formula; case; functional; remark; result
Rh(C2H4)2(acac) adsorbed on Rh(211) precovered with 11.2 B per nm²; 1.78 nm² cell, acac: acetylacetonate; RPBE//rev-vdW-DF2; the same calculation in rev-vdW-DF2 missed its lab check on clean surfaces; adsorption energy (negative if bound) 0.10 eV
Zr(NEtMe)4 adsorbed on bare Co(0001); coverage 0.68 per nm², intact; vdW-DF2; the same calculation in r2SCAN+rVV10 missed its lab check; adsorption energy (negative if bound) -1.01 eV
CH4 adsorbed on a free monolayer of WSe2; coverage 0.66 per nm², intact; r2SCAN+rVV10; not checked against measurements; adsorption energy (negative if bound) -0.12 eV
HBr on mono-Cl-terminated Si(100)-(2×1), both dimer atoms carrying one Cl each; adsorbed as the whole molecule, 0.85 per square nanometre; RPA+rSE@PBEsol//r2SCAN+rVV10; not checked against measurements; adsorption energy (negative if bound) -0.17 eV
NH3/fluorinated rutile-GeO2(110) (F_t 5.6 nm⁻², F_br 5.6 nm⁻²); adsorbed as the whole molecule, 0.93 per square nanometre; HSE06-D3//r2SCAN+rVV10; "not checked against measurements; depends on the slab's thickness"; adsorption energy (negative if bound) -0.33 eV
propane adsorbed on bare Cu(111); adsorbed as the whole molecule, 1.14 per square nanometre; vdW-DF2; the same calculation in r2SCAN+rVV10 missed its lab check; adsorption energy (negative if bound) -0.28 eV
TiF4 adsorbed on the fluorinated m-HfO2(-111) surface with a surface F density of 18.3 nm⁻²; adsorbed as the whole molecule, 0.76 per square nanometre; rev-vdW-DF2//r2SCAN+rVV10; "not checked against measurements; the surface is metastable, as it has a lower form; a bond of the surface opens"; adsorption energy (negative if bound) -0.64 eV
AlCl3 adsorbed on a diamond (111) slab with each outermost C capped by one H; adsorbed as the whole molecule, 1.14 per square nanometre; RPA@PBEsol//r2SCAN+rVV10; "not checked against measurements; counts from the monomer, though the vapour can be largely dimers"; adsorption energy (negative if bound) -0.26 eV
RuCp2 adsorbed on bare NiSi(010), in the setting Pnma, whose b is the shortest axis; coverage 0.89 per nm², intact; r2SCAN+rVV10; "not checked against measurements; the thin slab distorts; the surface is metastable, as it has a lower form; at best metastable, as a reacted form is lower in r2SCAN+rVV10"; adsorption energy (negative if bound) -0.81 eV
AlEt3 adsorbed on α-cristobalite SiO2(101) with 2.4 OSiMe3 and 2.4 OH per nm²; coverage 0.61 per nm², intact; HSE06-D3//r2SCAN+rVV10; "not checked against measurements; distant slab atoms move, so it may depend on the cell's size; one of several forms of this termination; counts from the monomer, though the vapour can be largely dimers"; adsorption energy (negative if bound) -1.05 eV
CF2* on bixbyite In2O3(111) fluorinated with 3.4 bridging F per nm²; adsorbed as the whole molecule, 0.56 per square nanometre; r2SCAN+rVV10; "not checked against measurements; electrons probably enter the slab's conduction band, so it's sensitive to the cell and method; at best metastable, as a reacted form is lower in r2SCAN+rVV10; a bond of the surface opens"; adsorption energy (negative if bound) -2.65 eV
MoO2Cl2 adsorbed on Si0.5Ge0.5(100), with OH on each dimer's Si and H on its Ge, on alternate sides of the row; coverage 0.82 per nm², intact; RPBE-D3//r2SCAN+rVV10; "not checked against measurements; one random arrangement of the alloy; at best metastable, as a reacted form is lower in r2SCAN+rVV10"; adsorption energy (negative if bound) -0.79 eV
acetic acid adsorbed on β-Si3N4(0001) with 6.0 F and 6.0 NH per nm²; adsorbed as the whole molecule, 0.67 per square nanometre; r2SCAN+rVV10; not checked against measurements; adsorption energy (negative if bound) -0.67 eV
Ta(NtBu)(NMe2)3 adsorbed on hydroxylated α-Al2O3(0001), with 15.3 bridging OH per nm²; adsorbed as the whole molecule, 0.73 per square nanometre; RPBE-D3//r2SCAN+rVV10; not checked against measurements; adsorption energy (negative if bound) -1.18 eV
AlH3(N(CH3)3) adsorbed on Al/Ni-terminated NiAl(110) precovered with 3.7 (Cp) per nm²; slab cell with a surface area of 1.64 nm²; optB88-vdW//rev-vdW-DF2; the same calculation in rev-vdW-DF2 missed its lab check on clean surfaces; adsorption energy (negative if bound) -0.99 eV
AlH3(N(CH3)3) adsorbed on Al-terminated RuAl(100) precovered with 1.9 tmm per nm²; 1.07 nm² cell, tmm: trimethylenemethane; rev-vdW-DF2; this method missed its lab check on clean surfaces; "adsorption energy (negative if bound) -2.14 eV; change in adsorption energy from the clean surface (positive if weaker) -0.03 eV"
NO* on hexagonal La2O3(0001) hydroxylated to 10.0 OH per nm²; adsorbed as the whole molecule, 0.83 per square nanometre; RPBE-D3//r2SCAN+rVV10; "not checked against measurements; one of several forms of this termination; the surface is metastable, as it has a lower form"; adsorption energy (negative if bound) -0.29 eV
O2 adsorbed on fluorinated β-Ga2O3(010), with 2.9 terminal F and 8.7 bridging F per nm²; coverage 0.73 per nm², intact; RPBE-D3//r2SCAN+rVV10; "not checked against measurements; the surface is metastable, as it has a lower form"; adsorption energy (negative if bound) -0.11 eV
SiH4 adsorbed on fluorinated wurtzite ZnO(0001), with 5.6 bridging F per nm²; coverage 0.92 per nm², intact; rev-vdW-DF2//r2SCAN+rVV10; "not checked against measurements; the slab has an unscreened polarization field; a bond of the surface opens"; adsorption energy (negative if bound) -0.23 eV
Zn(C2H5)2* on C2H5-precovered Mo(110), 3.6 C2H5 nm⁻²; slab cell with a surface area of 1.12 nm²; RPBE//rev-vdW-DF2; "the same calculation in rev-vdW-DF2 missed its lab check on clean surfaces; the layer rearranges into a higher form than its reference, and a lower one may exist; an adsorbed state may be short-lived"; adsorption energy (negative if bound) 0.56 eV
HfCl4 adsorbed on bare bixbyite Y2O3(111); coverage 0.52 per nm², intact; RPA+rSE@PBEsol//r2SCAN+rVV10; "not checked against measurements; at best metastable, as a reacted form is lower in r2SCAN+rVV10"; adsorption energy (negative if bound) -3.79 eV
adsorbed Si3H8 on Si–Ti-terminated C54-TiSi2(131) (lattice constants ordered a < b < c); -; optB88-vdW//rev-vdW-DF2; the same calculation in rev-vdW-DF2 missed its lab check; "adsorption energy (negative if bound) -1.89 eV; formation energy (against SiH4(g) and H2(g)) -1.69 eV"
atomic Cl on the (10-10) surface of GaN whose topmost Ga and N atoms each carry one OH and one H, respectively; surface coverage 1.01 /nm²; HSE06-D3//r2SCAN+rVV10; not checked against measurements; "adsorption energy (negative if bound) -0.80 eV; adsorption energy (against half a free Cl2 molecule) 0.51 eV"
Al(CH3)2Cl adsorbate on Al-terminated γ-TiAl (110); -; rev-vdW-DF2; this method missed its lab check; "adsorption energy (negative if bound) -1.30 eV; formation energy (against Al(s), CH4(g), HCl(g) and H2(g)) -1.16 eV"